Calculated properties

formula  symmetry  method  Bader charge of Pd [e]
SrCaPd  Pnma  DFT (r2SCAN)  -2.38
HoScPd  Pnma  DFT (r2SCAN)  -2.60